Calculated properties

Calculations on Fe2Cu2InAl in P-6m2 with WC yield a total magnetic moment per atom of 0.74 μ_B/atom.

Calculations on InGaBSb3 in Cm (+2% uniaxial strain along [010], other dimensions held) with optB88-vdW yield a DOS within ~0.4 eV of EF of 0.109 states/eV per atom.

Calculations on a sheet of GaLiCl4 with PBE+D3(BJ) yield an ionization potential (IP) of 7.85 eV.

With DFT (r2SCAN), we obtain for thiospinel Ni2CoS4 ((100)-plane biaxial strain: +2%) a V/N of 14.8 A^3/atom.